Simulation summary

ωB97M-V//ωB97X-D3(BJ) gives gaseous RuEt (name: ethylruthenium) (remark: spin-contaminated) a weight of Ru-centered 5s orbitals in the relaxed anion's excess-electron orbital of 80 %, a weight of Ru-centered 4d orbitals in the relaxed anion's excess-electron orbital of 13 %, a weight of the relaxed anion's excess-electron orbital outside the span of the occupied free-atom shells of 5 % and a r_rms of the extra electron's orbital in the relaxed anion of 2.5 Å.
ωB97M-V//ωB97X-D3(BJ) gives gaseous Ru(OMe) (name: methoxoruthenium) (remark: a ground state's spin is unsure) a weight of Ru-centered 5s orbitals in the relaxed anion's excess-electron orbital of 64 %, a weight of Ru-centered 4d orbitals in the relaxed anion's excess-electron orbital of 10 %, a weight of O-centered 2p orbitals in the relaxed anion's excess-electron orbital of 6 %, a weight of the relaxed anion's excess-electron orbital outside the span of the occupied free-atom shells of 16 % and a r_rms of the extra electron's orbital in the relaxed anion of 2.2 Å.